Calculations on FrAs4O6Br in #191 with r2SCAN+rVV10 yield a distance to the next valence band of 0.55 eV. Calculations on SmDy2ErN4 in P2/m with r2SCAN yield a distance to the next valence band of 0.00 eV. With r2SCAN, we obtain for lithium aluminum nitride (Li3AlN2) in #206 a distance to the next valence band of 0.00 eV. With r2SCAN+rVV10, we obtain for Ra3SrS4 in #65 a distance to the next valence band of 0.00 eV. Calculations on Zr2Pd2GaBi in #122 with r2SCAN yield a distance to the next valence band of 0.00 eV. With r2SCAN+rVV10, we obtain for C12H10Cl2HgN2O4 in #2 a distance to the next valence band of 0.05 eV. Calculations on CsPbRhF6 in Imma with r2SCAN yield a distance to the next valence band of 0.13 eV. Calculations on Rb2PbSnO4 in #31 with r2SCAN yield a distance to the next valence band of 0.00 eV. With r2SCAN, we obtain for aluminum selenite (Al2(SeO3)3) in #176 a distance to the next valence band of 0.00 eV. Calculations on InSb2O4Br in P4/mmm with r2SCAN yield a distance to the next valence band of 0.80 eV. With r2SCAN+rVV10, we obtain for C15H19NO2 in P-1 a distance to the next valence band of 0.00 eV. Calculations on CsZnRhF6 in #74 with r2SCAN yield a distance to the next valence band of 0.00 eV.